Calculated properties

crystal	space group	system	functional	result
Ni₂Co₂PtHf	Imm2	(1+1) SL	PBEsol	calculated band gap 0.00 eV
Pt₃TaMg₂	P4/mmm	-	r²SCAN	density of states within about 0.4 eV of the Fermi level 0.392 states/eV per atom
CuIr₂Ti	P4/mmm	-	PET-OMat-S (machine-learned potential)	energy of formation -0.52 eV per atom
VCrPt2	P4/mmm	1 + 1 superlattice	PBEsol+DMFT	largest lasting moment of a d shell in the paramagnet 1.582 μB; largest instantaneous moment of a d shell 2.589 μB; mass enhancement of the quasiparticles 2.368
Ni₂ZrHfSi₄	P4mm	-	r²SCAN	density of states within about 0.4 eV of the Fermi level 0.587 states/eV per atom
zircon-type CrYO₄	-	-	HSE06	net moment 0.17 μB per atom
GaHg₃Sr₂Ba₂	Pm	(2+2) SL	r²SCAN	density of states within about 0.4 eV of the Fermi level 0.816 states/eV per atom
BiHg₂SbAs₂	Pm	(1+1) SL	PET-OMAD-S (machine-learned potential)	energy of formation 0.07 eV per atom